PbGeAs2 in I-42d by r²SCAN (remark: doubtful: so small a gap may close between the k-points) => computed E_gap 0.04 eV